[rev-vdW-DF2] the reaction Rh(MeCp)(chd)* → Rh(MeCp)* + chd* on Rh(211) precovered with 7.9 NH per nm², 1.78 nm² cell, chd: 1,3-cyclohexadiene (remark: DFT didn't follow the whole path): Rh-C separation at the saddle point for the dissociating bond = 2.88 angstrom, magnitude of the imaginary vibrational wavenumber at the saddle point, slab kept rigid = 77 cm-1, net Bader charge of the adsorbate at the transition state = 0.05 e, zero-point energy correction to the forward activation energy = -0.07 eV
[r2SCAN+rVV10] polar orthorhombic (Pca21) ZrO2 with Ti on 12.5% of the cation sites, clamped to the polar phase's (001) plane at +2% biaxial strain, in its own lowest orientation, one quasi-random Zr28Ti4O64 cell (remark: not checked against measurements): smallest pseudocubic lattice constant = 4.983 angstrom, second-longest pseudocubic lattice parameter = 5.117 angstrom, max(apc, bpc, cpc) = 5.365 angstrom
[HSE06] interstitial hydrogen near the interfaces of SiO2 with the two polar faces of 4H-SiC (model 3), 0.1 Å into the amorphous SiO2 from interface 2, the C face, (000-1), of 4H-SiC against SiO2, bonded to 1 C at charge +1, bonded to 1 Si at charge -1 (remark: one site in one model; its depth differs with its charge; this method missed its lab check): +1/-1 trap level above the valence band edge of 4H-SiC = 2.28 eV, +1/-1 transition level below the CBM of 4H-SiC = 0.85 eV, (+1/-1) charge transition level above the a-SiO2 VBM = 4.91 eV, (+1/-1) charge transition level below the CBM of amorphous SiO2 = 2.56 eV
[DD-PBE0 on HSE06 geometries] 4H-silicon carbide, gallium-vacancy pair (Ga_Si–V_C), 4H polytype, charge 0, spin 1/2, on the hexagonal site of Si and the quasi-cubic site of C, about Cs symmetry, nucleus: Si with 3 C at 1.87 to 1.89 Å, with the most spin: Voronoi spin population of the atom = 0.369 electrons
[DD-PBE0 on HSE06 geometries] ferroelectric orthorhombic hafnium oxide, tantalum replacing hafnium (Ta_Hf), charge -1, spin 1, about C1 symmetry, nucleus: O with 3 Hf at 2.11 to 2.22 Å and 1 Ta at 2.19 Å, 2.19 Å from the atom with the most spin (remark: the electron may be partly the host's own): a_iso(¹⁷O) = 0.59 MHz, ¹⁷O dipolar hyperfine coupling T (A∥ = a_iso + 2T) = 2.08 MHz, eQV_zz/h at the ¹⁷O nucleus = -1.63 MHz, Voronoi spin population of the atom = 0.074 electrons
[r²SCAN] amorphous Ga-Zn oxide (Ga:Zn = 1:5), O atom (bonded to 1 Ga and 2 Zn; 3.36 Å from the defect) at an O vacancy (charge 0; the missing O was bonded to 4 Zn; nearest metals Zn at 1.5 Å, Zn at 1.8 Å, Zn at 1.9 Å, Zn at 2.5 Å and Zn at 3.3 Å) (remark: not checked against measurements; a learned potential made the glass; with the core hole its sign may differ): O 1s BE shift (initial state only) vs. mean O BE of the defect-free film = 0.16 eV, initial-state O 1s core-level binding energy shift relative to the same atom in the defect-free structure = 0.04 eV
[DD-r2SCAN] aluminum arsenide, tellurium-vacancy pair (Te_As–V_Al), most favourable atomic arrangement for each defect charge (remark: not checked against measurements): V_rel (q = -1, EF = VBM) = 0.3 Å³, relaxation volume in charge state -1 with the Fermi level at the conduction band minimum = 3.2 Å³, (dE_f/dε_∥)_min over orientations, (001) biaxial strain, tension positive, q = -1, EF = E_VBM = -10 meV/%, maximum dE_f/dε over defect orientations for biaxial tensile strain in the (001) plane, q = -1, EF at the VBM = 3 meV/%, dE_f/dε for uniaxial stress ∥ [110] (ε > 0 in tension, q = -1, EF = E_VBM, min. over orientations) = -27 meV/%, formation energy change per unit tensile strain under [110] uniaxial stress, highest value over orientations, q = -1, EF at the valence band maximum = 16 meV/%
[RPBE//r2SCAN+rVV10] rearranged fluorinated wurtzite ZnO(10-10) with surface F, after HF adsorption to a coverage of 4.5 nm⁻², removal of one surface atom as ZnF2(g), 1.34 nm² slab cell (remark: not checked against measurements; a rebuilt layer, which a real surface needn't reach; an upper bound): E_removal (easiest site found, any ligands from the surface) = 1.34 eV
[ωB97M-V/SMD//B3LYP-D4] breaking of the Ge-Si bond in a cluster model of SiGe, GeH2(SiH3)-SiH3, on reaction with F⁻ in the aqueous phase, 1 additional explicit water molecule(s), etchant 1 mol/L, direct mechanism without adduct (remark: this method missed its lab check; with so few waters the barrier may be far off; ωB97M-V's barriers for Ge and SiGe are far above those from measured etch rates): in vacuo electronic energy contribution to the free energy of activation at 25 °C = -19.3 kJ/mol, continuum solvation component of the Gibbs free energy barrier at 25 °C = 123.3 kJ/mol, vibrational zero-point term in the activation Gibbs energy at T = 25 °C = -9.3 kJ/mol, thermal enthalpy contribution to the Gibbs free energy of activation at 25 °C = 1.6 kJ/mol, -TΔS term in the Gibbs free energy barrier at 25 °C = 37.8 kJ/mol
[binary-encounter-Bethe (BEB) theory on G0W0 levels//ωB97X-D3(BJ)] gaseous ClF3, name: chlorine trifluoride (remark: not checked against measurements): total ionization cross section at an incident electron energy of 15 eV = 0.123 Å², total ionization cross section at an incident electron energy of 20 eV = 0.988 Å², total ionization cross section at an incident electron energy of 30 eV = 3.00 Å², total ionization cross section at an incident electron energy of 50 eV = 5.26 Å², total ionization cross section at an incident electron energy of 70 eV = 6.21 Å², total ionization cross section at an incident electron energy of 100 eV = 6.63 Å²
[HSE06 (partly with r2SCAN force constants) + T-matrix and Boltzmann transport] β-Ga2O3 in C2/m, S on O's site, threefold (two octahedral Ga neighbors) O site, charge +2, S relaxed off the site, no free-carrier scattering, averaged over directions (remark: the same calculation in r2SCAN missed its lab check on dopants that give free carriers; the defect's scattering is probably a little low): 300 K lattice thermal conductivity at a defect density of 1E17 cm-3 = 16.2 W/mK, phonon heat conductivity for 1 × 10¹⁸ defects per cubic centimetre at 300 K = 16.2 W/mK, lattice thermal conductivity at 300 K for a defect concentration of 1 × 10¹⁹ cm⁻³ = 15.8 W/mK, lattice thermal conductivity (LTC) with 1 × 10^20 defects/cm^3 at T = 300 K = 13.1 W/mK, κL at 300 K with 1 × 10²¹ defects/cm³ = 7.28 W/mK
[PBEsol on HSE06 geometries] rutile tin dioxide in P42/mnm, No. 136, rhodium replacing tin (Rh_Sn), charge 0, spin 1/2, about D2h symmetry, nucleus: Sn with 6 O at 2.05 to 2.10 Å, 3.7 Å from the atom with the most spin, mean of 4 alike: Voronoi spin population of the atom = 0.000 electrons